{"compound": "titanium mononitride", "space_group": "Fm-3m, No. 225", "system": "close-packed B-type step (triangular microfacet) on the Ti-terminated (111) surface, unreconstructed monolayer-high step on vicinal (332) with 13.8 Å wide terraces, second most favorable edge termination in PBEsol at the midpoint of the chemical potential range, 2-fold Ti as its least coordinated atom, N-deficient by 0.33 atoms per step repeat compared with bulk plus terraces", "method": "r2SCAN+rVV10 on rescaled PBEsol geometries", "remark": "run without spin, though a magnetic state lies lower; such dipoles came out smaller than the few measured ones", "step dipole per period along the edge (positive values lower the work function) [D]": 0.562}
{"compound": "nickel", "space_group": "Fm-3m, No. 225", "system": "step edge parallel to [010] between (100) terraces, no reconstruction, monolayer-high, from the (301) vicinal surface with 5.2 Å wide terraces", "method": "LDA on rescaled PBEsol geometries", "remark": "such dipoles came out smaller than the few measured ones", "step dipole per period along the edge (positive values lower the work function) [D]": 0.168}
{"compound": "nickel disilicide", "system": "open [11-2] step on the (111) surface, fluorite structure, unreconstructed, full Si-Ni-Si trilayer termination, stoichiometric single-layer step on vicinal (375), terrace width 9.5 Å, second most stable edge in PBEsol at midpoint chemical potentials, lowest-coordinated edge atom 5-fold Si", "method": "LDA on rescaled PBEsol geometries", "remark": "such dipoles came out smaller than the few measured ones", "step dipole per period along the edge (positive values lower the work function) [D]": -0.482}
{"compound": "tungsten", "space_group": "Im-3m, No. 229", "system": "step along the [01-1] direction, of the type produced by an offcut toward (111), on the (211)-oriented surface, no reconstruction, monolayer-high, from the (433) vicinal surface with 6.4 Å wide terraces", "method": "RPBE on rescaled PBEsol geometries", "remark": "such dipoles came out smaller than the few measured ones", "step dipole per period along the edge (positive values lower the work function) [D]": 0.171}
{"compound": "iridium", "space_group": "Fm-3m, No. 225", "system": "step edge parallel to [1-12] between (110) terraces, no reconstruction, monolayer-high, from the (5 3 -1) vicinal surface with 4.4 Å wide terraces", "method": "RPBE on rescaled PBEsol geometries", "remark": "rough, as it depends on the slab's thickness; such dipoles came out smaller than the few measured ones", "step dipole per period along the edge (positive values lower the work function) [D]": -0.057}
{"compound": "cobalt", "space_group": "P6_3/mmc, No. 194", "system": "step along the [-12-10] direction, of the type produced by an offcut toward (0001), on the (10-11)-oriented surface, monolayer-high step on the unreconstructed (10-12) vicinal surface, 5.5 Å wide terraces with closely spaced top two planes, edge termination second lowest in PBEsol energy, with 7-fold coordinated Co as its least coordinated atom", "method": "r2SCAN+rVV10 on rescaled PBEsol geometries", "remark": "such dipoles came out smaller than the few measured ones", "step dipole per period along the edge (positive values lower the work function) [D]": 0.090}